bare, unpassivated amorphous Al2O3, surface O atom (bonded to 3 Al, and to Ga of the adsorbate; 0.5 Å below the adsorbate-free surface's top heavy atom) beside reacted GaMe3 (split into C2H6Ga (on O) and CH3 (on Al)), adsorbate coverage of 0.90 per nm² / r2SCAN+rVV10 (remark: one small patch, and a learned potential made the glass; other products may be lower) / shortest O–Al bond 1.82 Å / longest O–Al bond 1.96 Å / surface–adsorbate O–Ga bond length 2.23 Å